With r²SCAN+rVV10, we obtain for a free-standing (001) slab of polar orthorhombic (Pca21) ZrO2 with 8 cation layers (P ∥ c, F⁻(ads) on the P+ face and substitutional F_O on the P− face, 1 of each per 27 Å² cell) (remark: not checked against measurements) a layer-averaged cation Bader charge (cation layer 7, numbered from the positive face of the polarisation) of 2.68 e and a layer-averaged cation Bader charge (cation layer 8, numbered from the positive face of the polarisation) of 2.65 e. With r²SCAN+rVV10, we obtain for a free-standing (011) slab of polar orthorhombic (Pca21) HfO2 with 8 cation layers (polar direction c, strained -3% along both in-plane directions, no surface passivation) (remark: not checked against measurements; it may have no barrier to the lower form; only metastable) a layer-averaged cation Bader charge (cation layer 7, numbered from the positive face of the polarisation) of 2.63 e and a layer-averaged cation Bader charge (cation layer 8, numbered from the positive face of the polarisation) of 2.60 e. Calculations on a free-standing (101) slab of polar orthorhombic (Pca21) Hf0.5Zr0.5O2 with 8 cation layers (c as the polar axis, Hf layers alternating with Zr layers, each surface carrying 5 adsorbed H2O per 37 Å²) with r²SCAN+rVV10 (remark: not checked against measurements) yield a layer-averaged cation Bader charge (cation layer 7, numbered from the positive face of the polarisation) of 2.68 e and a layer-averaged cation Bader charge (cation layer 8, numbered from the positive face of the polarisation) of 2.70 e. Calculations on a free-standing α-Al2O3(0001) slab (corundum, R-3c) with 8 cation layers (top and bottom surfaces each with 2 HF added per 20 Å², Miller indices of the 4.8 × 4.8 × 13.0 Å cell) with r²SCAN+rVV10 (remark: not checked against measurements; sensitive to the arrangement of H) yield a ⟨q_Bader⟩ of cations in cation layer 7 (numbered from the higher-E_vac side) of 2.52 e and a ⟨q_Bader⟩ of cations in cation layer 8 (numbered from the higher-E_vac side) of 2.52 e.